Calculated properties

At the r2SCAN ΔSCF on r2SCAN+rVV10 geometries level, a surface Ta atom (bonded to 5 N, and to Cl of the adsorbate; 0.6 Å below the adsorbate-free surface's top heavy atom; one of 3 alike) beside reacted SiHCl3 (split into Cl2HSi (on Ta) and Cl (on Ta)) on structurally distorted (100)-oriented cubic TaN with a bare surface (coverage 0.65 per nm²) (remark: its lab check passed, but had no case like this; the thin slab distorts; the surface is metastable, as it has a lower form; the slab is probably too thin, so it may be 0.4 eV off; other products may be lower) shows a XPS chemical shift of Ta 4f7/2 from the substrate component of 0.00 eV, a Ta 4f7/2 initial-state shift vs. the substrate line of -0.08 eV and a final-state contribution to the Ta 4f7/2 core-level shift relative to the substrate peak of 0.08 eV.